Simulation summary

When downeyite (selenium dioxide) ((001) in-plane biaxial strain of -2%) is calculated with mBJ, the calculated smallest direct gap is 4.985 eV. We ran revM11 on CdMg2O3 (P-3m1, #164) (biaxially strained by +1.6% in the (10-10) plane, cell otherwise fixed) and found that its calculated smallest direct gap is 9.396 eV. We ran DFT-r2SCAN on TlBiS2 (thallium bismuth sulfide) (R-3m, #166) and found that its calculated smallest direct gap is 0.717 eV. In the lab, it shows a band gap of 0.4 eV. We ran HISS on Cd2SSe (I4_1/amd, #141) ((001) in-plane biaxial strain of +0.75%) and found that its calculated smallest direct gap is 1.857 eV, its energy relative to the unstrained cell is 0.984 meV/atom and its mean in-plane stress, positive in tension is 0.967 GPa. We ran DD-PBE0 on ZnGa2SeSTe2 (P1) (-2% biaxial strain in the (100) plane) and found that its calculated smallest direct gap is 2.054 eV. We ran DD-RSH-CAM on β-silicon nitride (P6_3/m, #176) (strained +2.25% in shear between [0001] and [1-100]) and found that its calculated smallest direct gap is 7.233 eV. As measured, unstrained Si3N4 (γ, spinel, Fd-3m) has a band gap of 5.05 eV. We ran PBEsol+D3(BJ) on KRb2TeF (P4/mmm) and found that its calculated smallest direct gap is 2.288 eV. When TiMg2GeSe6 (R3, #146) is calculated with LAK, the calculated smallest direct gap is 0.370 eV. We ran r²SCAN+D3(BJ)-ATM on ilmenite-type zinc metatitanate ((0001) in-plane biaxial strain of +2.4%) and found that its calculated smallest direct gap is 3.475 eV. In the lab, unstrained ZnTiO3 (R-3) shows a band gap of 3.1 eV. When GaBa2O3Br (P4/nmm, #129) is calculated with evGW0@r²SCAN, the calculated smallest direct gap is 3.982 eV. When Al3ScN4 (Amm2, #38) (-2.4% [010] uniaxial strain) is calculated with DFT-r2SCAN, the calculated smallest direct gap is 3.702 eV. We ran DD-RSH-CAM on SrBa2As2 (P-3m1, #164) and found that its calculated smallest direct gap is 1.318 eV. When ScYO4 (Cm, #8) ((010) in-plane biaxial strain of +1%) is calculated with DFT-HSE06, the calculated smallest direct gap is 5.548 eV. We ran evGW0@r²SCAN on CaGe3S4 (Pm, #6) ((010) in-plane biaxial strain of -1.2%) and found that its calculated smallest direct gap is 0.986 eV. When PtSnSeS2 (C2/m) (-1.5% biaxial strain in the (010) plane) is calculated with rVV10, the calculated smallest direct gap is 0.860 eV. We ran evGW0@r²SCAN on CaAgRbH4 (I4mm, #107) and found that its calculated smallest direct gap is 4.009 eV. When GeSi11 (P-4m2) is calculated with DFT-r2SCAN, the calculated smallest direct gap is 0.836 eV. When AlIn3P3Sb (Pmm2, #25) (biaxially strained by +3% in the (100) plane, cell otherwise fixed) is calculated with DFT-r2SCAN, the calculated smallest direct gap is 0.457 eV. We ran DFT-HSE06 on Zn3Cd2SeTe4 (R3m, #160) and found that its calculated smallest direct gap is 1.436 eV. When Zn5HgMg2S8 (P3m1, #156) is calculated with DFT-HSE06, the calculated smallest direct gap is 2.167 eV. When MgCa2Te3 (P-3m1, #164) is calculated with DD-r²SCANH, the calculated smallest direct gap is 3.771 eV. When Ta2LiNaS4 (P-3m1, #164) (biaxially strained by -1.5% in the (0001) plane, cell otherwise fixed) is calculated with DFT-HSE06, the calculated smallest direct gap is 2.114 eV, the energy relative to the unstrained cell is 6.302 meV/atom and the mean in-plane stress, positive in tension is -4.208 GPa. When TiMgLi2Se4 (P2/m, #10) (fixed Li2MgZrSe4 cell) is calculated with HLE16, the calculated smallest direct gap is 0.356 eV. We ran DFT-r2SCAN on Al2ScN3 (I-4m2, #119) (-2.25% [100] uniaxial strain) and found that its calculated smallest direct gap is 2.775 eV.